## AlGaIn2SbP3 (space group Pm, No. 6)
PBEsol results
incompressibility: 67 GPa

## Sr2RuCuSi2 (space group P-4m2)
PET-MAD-S 1.6 (machine-learned potential) results
incompressibility: 25 GPa

## BAl4Sb5 (space group I-4, No. 82)
PBEsol results
incompressibility: 61 GPa

## rock-salt TiN (space group Fm-3m)
r2SCAN results
incompressibility: 296 GPa
experimental value: bulk modulus 318 GPa (rock-salt)